PBEsol ΔSCF on r2SCAN+rVV10 geometries run on clean surface of HfO2 in the amorphous phase (remark: its lab check passed, but had no case like this; one small patch, and a learned potential made the glass; its calibration, in a metal, may not carry over) finished: Hf 4f7/2 core-electron binding energy (CEBE) in the slab interior at ~5 Å depth, referred to vacuum and anchored to one measured line = 21.44 eV